compound, space group, case, theory, result
Sc3In2GaN6, #164, "phosphorus at the nitrogen position (next to 3 Ga and 3 In), 1/18 substitution", SevenNet-l3i5+D3(BJ) (machine-learned potential), substitution energy 0.67 eV
Co3Si, #139, "(100) face, 3.5 Å thick film", EV93, density of states within about 0.2 eV of the Fermi level 1.162 states/eV per atom; spin polarisation near the Fermi level -72.01 %; largest spin moment on one atom 1.823 μB